orthorhombic NbPd2 in Cmcm, cell parameters taken from NbNi2
functional: DFT-PBEsol
theoretical energy gap: 0.0 eV